Calculated properties

compound, symmetry, system, theory, remark, result
gas-phase addition of SiH2Cl2 to MoO2F2 to form MoO(SiH2ClO)ClF2, -, -, transition-state theory with Eckart tunneling on PW6B95-D3(BJ)//ωB97X-D3(BJ), not checked against measurements; may be far slower at low pressure, "log10 of the rate constant in cm³ molecule⁻¹ s⁻¹ (100 °C, high-pressure limit) -22.4; log10 of the rate constant in cm³ molecule⁻¹ s⁻¹ (200 °C, high-pressure limit) -20.9; log10 of the rate constant in cm³ molecule⁻¹ s⁻¹ (300 °C, high-pressure limit) -19.8; log10 of the rate constant in cm³ molecule⁻¹ s⁻¹ (400 °C, high-pressure limit) -19.1"
Ir cluster (n = 2) deposited on α-cristobalite SiO2(101) with 4.9 Q³ (single) silanols per nm², -, "lowest form found, unreacted with the surface", HSE06+D3(BJ)//r²SCAN+rVV10, the same calculation in r2SCAN+rVV10 missed its lab check; rests on an intact structure that is metastable against reacting with the surface, binding energy per atom against free atoms (positive if bound) 2.52 eV
the gas-phase ligand exchange MoF6 + SiH2Cl2 → MoClF5 + SiH2ClF, -, -, ωB97X-D3(BJ), -, Mo-F distance (reacting bond in the first reactant) 1.82 Å; Mo-F Mayer bond order (reacting bond in the first reactant) 0.97; Hirshfeld charge on the Mo in the first reactant 1.15 e; Si-Cl distance (reacting bond in the second reactant) 2.04 Å; Si-Cl Mayer bond order (reacting bond in the second reactant) 1.18; Hirshfeld charge on the Si in the second reactant 0.35 e
interstitial O in amorphous InGaZnO4, -, "charge 0, as a peroxide ion, with O bonded to Zn at 1.94 Å, In at 2.19 Å, and O bonded to In at 2.16 Å, In at 2.20 Å, In at 2.30 Å", r2SCAN meta-GGA, a learned potential made the glass, "O-O bond length 1.500 Å; highest harmonic wavenumber of the defect's atoms, with the host held 874 cm-1; mean Bader charge of that O -0.71 e"
electron-induced heterolysis AsH2(CF3) → AsH2⁺ + CF3⁻ in the gas phase, -, -, B2GP-PLYP-D3(BJ)//ωB97X-D3(BJ), not checked against measurements, thermochemical threshold energy at 0 K 10.32 eV
Co_6 cluster on the clean RuO2(110) surface, -, "lowest form found, unreacted with the surface", DFT (PBEsol), the same calculation in r2SCAN+rVV10 missed its lab check; rests on an intact structure that is metastable against reacting with the surface; the slab's magnetism may be an artefact, energy to split into adsorbed clusters of 4 and 2 atoms 1.19 eV; energy to split into adsorbed clusters of 3 and 3 atoms 1.13 eV
H2O_ads on iridium (211), -, -, detailed balance with unit sticking on RPBE//rev-vdW-DF2, the same calculation in rev-vdW-DF2 missed its lab check on binding energies, log10 of the desorption rate constant in s⁻¹ (200 °C) 12.4; log10 of the desorption rate constant in s⁻¹ (300 °C) 12.8; log10 of the desorption rate constant in s⁻¹ (400 °C) 13.0
orthorhombic Hf0.5Zr0.5O2 between TiN(111) electrodes with 5.6 more O per nm², -, Hf atom (bonded to 6 O at 2.07 to 2.48 Å and 1 C at 2.12 Å; bonded to the added C; 2.8 Å into the orthorhombic Hf0.5Zr0.5O2 from the electrode's outer plane that the polarization points towards) at C on O's site (1.4 Å outside the electrode's outer plane that the polarization points towards) in a stack, LAK ΔSCF on r²SCAN geometries, "atoms' shifts narrowly missed their lab check; one small model of the interface; the oxide has a head-to-head domain wall; without the defect, a final state screened by an electron from the metal, up to 1 eV under the poorly screened one; a final state screened by an electron from the metal, up to 1 eV under the poorly screened one; the frozen core made Hf's shifts 21% too large in test molecules", core-level Hf 4f binding-energy shift (relative to the same atom without the defect) -0.79 eV
amorphous Si3N4 surface with 4.3 NH2 nm⁻² and 4.3 NH nm⁻², -, "reaction Ru(tmm)(CO)3 → Ru(tmm)(CO)2* + CO (Ru(tmm)(CO)3 = tricarbonyl(trimethylenemethane)ruthenium) at a full inhibitor layer of benzotriazole (bound by benzotriazole + NH2* → C6H4N3* + NH3; 3.4 per nm²), 1.16 nm² cell, gas at 10 Pa", transition-state theory on rev-vdW-DF2//r²SCAN+rVV10, "not checked against measurements; from a constrained structure, not a true saddle; its edge-sharing tetrahedra may be unusually reactive; one patch of a glass that a learned potential made; the final products' energy is unknown; the slab has a lower form; with estimated vibrations", "log10 of the net rate per site in s⁻¹, ignoring competing reactions (150 °C) -39.5; log10 of the net rate per site in s⁻¹, ignoring competing reactions (250 °C) -32.0; log10 of the net rate per site in s⁻¹, ignoring competing reactions (350 °C) -26.9"
amorphous HfO2 surface with 6.7 OH groups per nm², -, "band of the O-H stretch of hydrogen-bonded OH bonded to two Hf (the lower in wavenumber of 2 such; one mode per cell), 1.2 nm² cell", rev-vdW-DF2, "one small patch, and a learned potential made the glass", mean length of the stretching bonds 1.036 Å
clean Ru(0001) surface, -, "Cl atom (bonded to Si; one of 4 alike) of intact adsorbed Si2Cl6, coverage 0.99 per nm²", PBEsol ΔSCF on r²SCAN+rVV10 geometries, "its lab check passed, but had no case like this; at best metastable, as a reacted form is lower; a charge-transfer final state, so the main line may lie higher", "core-level Cl 2p3/2 binding energy (from the Fermi level, calibrated to one measured line) 200.27 eV"
a-InGaZnO (In:Ga:Zn = 1:1:4), -, "Zn atom (with a share of the trapped electrons; neighbours O at 1.98, 2.00 and 2.02 Å; nearest metal Zn at 2.52 Å; 1.86 Å from the defect) at an O vacancy (charge 0; the missing O was bonded to 4 Zn; nearest metals Zn at 1.5 Å, Zn at 1.8 Å, Zn at 1.9 Å, Zn at 3.2 Å and Zn at 3.3 Å)", r²SCAN ΔSCF, not checked against measurements; a learned potential made the glass, core-level Zn 2p binding-energy shift (relative to its element's mean in the defect-free film) -0.10 eV
isolated slab with 4 metal-atom layers built from bulk ferroelectric Pca21 Hf0.5Zr0.5O2 in the (001) orientation, -, "polar axis c, Hf and Zr in alternate planes, with 2 × (O replaced by 2 F) on each face per 26 Å² cell, faces named by its polarization as cut", r²SCAN+rVV10, "not checked against measurements; the film left that phase as it relaxed, and what it became depends on the search", mean bond length of F bound to 2 cations (at the polarization's positive face) 2.11 Å; mean Bader charge of F bound to 2 cations (at the polarization's positive face) -0.75 e; mean bond length of O bound to 3 cations (at the polarization's positive face) 2.07 Å; mean Bader charge of O bound to 3 cations (at the polarization's positive face) -1.29 e
NH2(ads) on F-precovered Mo(110) with an F areal density of 7.1 × 10^14 cm⁻², -, 1.12 nm² cell, rev-vdW-DF2, -, net Bader charge on the adsorbate -0.37 e; work function change on adsorption -0.38 eV; highest harmonic wavenumber of the adsorbate 3414 cm-1
gas-phase reaction SbH2(OMe) → SbH3 + HCHO, -, -, PBE0-D3(BJ), -, magnitude of the transition state's imaginary frequency 881 cm-1; C-H distance in the transition state (breaking bond) 1.350 Å; Sb-O distance in the transition state (breaking bond) 2.331 Å; Sb-H distance in the transition state (forming bond) 1.895 Å
C, Fd-3m, "Pt on C's site, charge -1, 3 unpaired electrons, no free-carrier scattering, 1e20 defects/cm³", r²SCAN + T-matrix and Boltzmann transport, this method missed its lab check on dopants that give free carriers; leaves out scattering by the defect's spin or reorientation, mean phonon-defect scattering rate (4 THz) 160 ns⁻¹; mean phonon-defect scattering rate (6 THz) 140 ns⁻¹; mean phonon-defect scattering rate (8 THz) 48 ns⁻¹; mean phonon-defect scattering rate (12 THz) 48 ns⁻¹; mean phonon-defect scattering rate (16 THz) 110 ns⁻¹; mean phonon-defect scattering rate (24 THz) 120 ns⁻¹
an extra Mo atom in phosphosilicate glass with one P to eight Si, -, "charge 0, mean over cells", r2SCAN meta-GGA, not checked against measurements; the glass is a bond-switching model; a lower path may be missing; an electronic state is unsure; a saddle is unconfirmed, barrier to migrate 10 Å from its lowest site 3.92 eV
sphalerite-type AlN with Er occupying 4.17% of the cation sublattice, -, "stress-free, one quasi-random Al46Er2N48 cell", r²SCAN+rVV10, not checked against measurements, energy relative to the wurtzite phase 55.0 meV per formula unit
an isolated pair of neutral Ge and Ag atoms, -, "lowest electronic state found, relative to the separate atoms", scalar-relativistic ωB97M-V, not checked against measurements, interaction energy (0.7 Å apart) 697.2 eV; interaction energy (0.8 Å apart) 429.7 eV; interaction energy (0.9 Å apart) 271.1 eV; interaction energy (1 Å apart) 170.5 eV; interaction energy (1.1 Å apart) 105.5 eV; interaction energy (1.2 Å apart) 65.45 eV
IrSi, Pnma, "N diffusing interstitially, at the highest saddle for diffusion along [010], N next to 2 Si", r2SCAN meta-GGA, -, vibrational energy ħω of N in the fixed host (lower of two modes across the path) 45 meV; vibrational energy ħω of N in the fixed host (higher of two modes across the path) 121 meV
NbSi2, P6_222, off-center B on the Nb site, r2SCAN meta-GGA, -, relaxation volume (243-site supercell) -3.4 Å³; distance from the defect atom to the nearest Si atom 1.98 Å; displacement of the B defect atom from the center of its site 1.22 Å; Bader charge of the B defect atom -1.06 e
gas-phase reaction Si(CH3)2(N(CH3)2)2 + SiH(OSiH3)3 → Si(CH3)2(N(CH3)2)(Si(OSiH3)3) + HN(CH3)2, -, second reactant: a molecular model of a hydride; surface modeled: silica, ωB97M-V//ωB97X-D3(BJ), not checked against measurements, "activation enthalpy at 298 K (from separated reactants, singlet path) 184.1 kJ/mol"
"W native oxide, modeled as a-WO3 with 4.1 OH/nm²", -, "reaction [C2H3O2]* + Hf(NMe2)4 → NMe2* + [C2H3O2]Hf(NMe2)3 (Hf(NMe2)4 = tetrakis(dimethylamido)hafnium) at a full inhibitor layer of acetic acid (bound by AcOH + OH* → C2H3O2* + H2O; 3.4 per nm²), 1.46 nm² cell, gas at 10 Pa", transition-state theory on HSE06-D3(BJ)//r²SCAN+rVV10, "not checked against measurements; from a constrained structure, not a true saddle; its electronic state is in doubt; may be too low, as electrons probably enter the slab's coarsely sampled conduction band; one patch of a glass that a learned potential made; with estimated vibrations", log10 of the rate constant of the reaction from the adsorbed state in s⁻¹ (250 °C) -3.3
polar orthorhombic (Pca21) ZrO2 with Zn on 3.12% of the cation sites and compensating vacancies on 1.56% of the O sites, -, "stress-free, one quasi-random Zr31ZnO63 cell, lowest unconstrained path found for polarization reversal in 32 formula units", DFT (PBEsol), not checked against measurements, switching barrier 24.2 meV per formula unit
interstitial H in amorphous In-Ga-Zn oxide (In:Ga:Zn = 2:1:2), -, 161-atom sample no. 3, r²SCAN + transition-state theory, a learned potential made the glass; not checked against measurements, ratio of the proton's diffusivity to the deuteron's (at 100 °C) 1.2; ratio of the proton's diffusivity to the deuteron's (at 200 °C) 1.2; ratio of the proton's diffusivity to the deuteron's (at 300 °C) 1.3; ratio of the proton's diffusivity to the deuteron's (at 400 °C) 1.4
GaN, -, "pair made of an As dopant on a N site and an interstitial H atom, in its lowest form at each charge", DD-r²SCAN, not checked against measurements, "relaxation volume (charge -1, Fermi level at the valence band top) 20.9 Å³; relaxation volume (charge -1, Fermi level at the conduction band bottom) 14.9 Å³; slope of the formation energy with tensile biaxial strain in the (001) plane (charge -1, Fermi level at the valence band top) -345 meV/%; slope of the formation energy with tensile strain under uniaxial stress along [100] (charge -1, Fermi level at the valence band top, minimum over orientations) -117 meV/%; slope of the formation energy with tensile strain under uniaxial stress along [100] (charge -1, Fermi level at the valence band top, maximum over orientations) -116 meV/%"
clean (100) surface of TiN, -, "bis(cyclopentadienyl)ruthenium adsorbed on a full inhibitor layer of aniline (bound by aniline → C6H6N* + ½ H2; 4.5 per nm²), less one molecule per cell,, 1.78 nm² cell", r²SCAN+rVV10, not checked against measurements, molecular adsorption energy (negative if bound) -1.36 eV
pre-reaction complex of the gas-phase protolysis Al(CH3)3 + (CH3)3CNH2 → Al((CH3)3CNH)(CH3)2 + CH4, -, singlet, ωB97X-D3(BJ), -, H-C distance (bond that the reaction forms) 2.83 Å; H-C Mayer bond order (bond that the reaction forms) 0.00
bare Cu(111) surface relative to amorphous SiO2 with 4.1 OH nm⁻², -, "initial uptake of HfCl4 after the inhibitor hexafluoroacetylacetone (enol) (100 Pa; a layer with a one-molecule gap in each cell wherever it stays), precursor at 10 Pa", transition-state theory on rev-vdW-DF2//r²SCAN+rVV10 (no better than guessing on published processes), "this method missed its lab check on sticking probabilities; first steps on ideal surfaces, not a film's selectivity; one patch of a glass that a learned potential made; the limits are for a further step that takes 1 s or no time; the slab has a lower form; this approach missed its lab check on selectivity; uptake on Cu(111) is rough", lower limit of log10 of the uptake rate on Cu(111) over that on SiO2 (150 °C) -8.7; lower limit of log10 of the uptake rate on Cu(111) over that on SiO2 (250 °C) -9.8; lower limit of log10 of the uptake rate on Cu(111) over that on SiO2 (350 °C) -10.1; upper limit of log10 of the uptake rate on Cu(111) over that on SiO2 (150 °C) 0.1; upper limit of log10 of the uptake rate on Cu(111) over that on SiO2 (250 °C) 0.4; upper limit of log10 of the uptake rate on Cu(111) over that on SiO2 (350 °C) 0.9
"S_Al in CuAl2(001) (θ phase, Al termination, depth 4.7 Å)", -, S relaxes off the site, RPBE on rescaled rev-vdW-DF2 geometries, the same calculation in rev-vdW-DF2 missed its lab check on pure metals, "substitution energy (S taken from gaseous H2S minus H2, Al returned to solid Al) 1.01 eV"
the reaction CH2CN* → CH2* + CN* on Ni/Si-terminated NiSi(111), -, -, harmonic transition-state theory on RPBE//rev-vdW-DF2, -, "log10 of the forward rate constant in s⁻¹ (200 °C) -7.9; log10 of the forward rate constant in s⁻¹ (300 °C) -4.2; log10 of the forward rate constant in s⁻¹ (400 °C) -1.6; log10 of the backward rate constant in s⁻¹ (300 °C, per site at unit coverages) -5.5"
clean C54-TiSi2(001), -, "reaction aniline → NHPh* + H* (by N-H scission, with further changes of bonds), 1.57 nm² cell", r²SCAN+rVV10, this method missed its lab check on barriers; includes a rearrangement of the surface; other bonds change too; the slab has a lower form, activation barrier (from the adsorbed state) 1.04 eV